DFT results

Task: estimate the r2SCAN+rVV10 result for the etch step (*O)3Si(OCH3) + H2O(g) → (*O)2Si(OCH3)(OH) + *OH (H2O breaking the Si-O back bond) on α-cristobalite SiO<sub>2</sub>(101) with 4.9 OCH<sub>3</sub> per nm² (in-plane cell area of 1.63 nm²).
Answer: ΔE<sub>ZPE</sub>, adsorbed reactant to TS -0.08 eV, ZPE correction to the transition-state energy relative to the separated reactants 0.01 eV, ZPE correction to the reactant adsorption energy 0.09 eV and ΔZPE of reaction, from isolated reactants to product 0.10 eV